Zr8Ni3Au (#21), Cu_Ni center (site 1 of 3), sublattice concentration 1/9 / r2SCAN meta-GGA / substitution energy E_sub: 0.60 eV